Ba2CaWO6 (C2/m), (010) facet, 11.8 Å film / WC / electron affinity 2.1 eV
BaMg2P2O8 (P-3), (10-11) facet, 12.0 Å film / BEEF-vdW / electron affinity 2.4 eV